orthorhombic Ta2 Ti1 W2 Zr1 (Pmna, no. 53), superlattice with a 2 + 2 repeat / DFT (r2SCAN) (remark: doubtful) / density of electronic states g(E) within roughly 0.4 eV on either side of the Fermi level 0.719 states/eV per atom
monoclinic Ag1 In1 (C2/m, no. 12) / DFT (PBEsol) / average distance d_avg from In to the 12 nearest atoms 3.079 Å
tetragonal Ag2 Cu1 Li1 Ti4 (P4mm, no. 99), superlattice with a 2 + 2 repeat / MACE-MPA-0 (machine-learned potential) / formation enthalpy -0.1 eV/atom
KTlTeCl6 (R-3m), 2 + 2 superlattice / PW91 / reciprocal of the direction-averaged inverse hole effective mass 1.971 m₀
Se1 Te1 W1, free-standing 2D crystal, parallel-stacked bilayer, Te on top of Se / hybrid DFT (HSE06) / calculated minimum direct band gap 1.425 eV
orthorhombic Sc1 Si2 V1 (Pmn2_1, no. 31) / PET-OMAD-S (machine-learned potential) / atomic volume 15 Å³/atom
Ge1 Pb1 Se2 Te1, free-standing 2D crystal, two monolayers stacked with a 180° twist, selenium above selenium / rVV10 (remark: doubtful) / vacuum work function 6.0 eV
trigonal Lu1 O3 Y1 (P-3m1, no. 164), superlattice with a 4 + 4 repeat / DFT (PBE) / calculated E_g 4.2 eV